1. α-cristobalite SiO2(101) with 4.9 single silanols per nm², reaction O-Sn(iPr)(NMe2)2* + NH3 → O-Sn(iPr)(NH2)(NMe2)* + HNMe2 (co-reactant's ligand exchange; following O-H* + Sn(iPr)(NMe2)3 → O-Sn(iPr)(NMe2)2* + HNMe2; the grafted Sn is bonded to one O of the surface), 1.63 nm² cell: RPBE//r2SCAN+rVV10 (remark: r2SCAN+rVV10 missed its lab check on barriers; a higher saddle may lie on the way; a lower path may exist; the saddle covers only part of the step) activation barrier (from the adsorbed state) 0.57 eV, transition-state energy (relative to the separated reactants) 0.25 eV, reverse barrier (from the adsorbed products) 0.50 eV, overall barrier (largest rise from any state to a later one, desorption included) 0.57 eV
2. a single Nb adatom on bare monoclinic HfO2(-111), unreacted with the surface: PBEsol (remark: the same calculation in r2SCAN+rVV10 missed its lab check; rests on an intact structure that is metastable against reacting with the surface; the program warned about an electronic state) binding energy against the free atom (positive if bound) 3.11 eV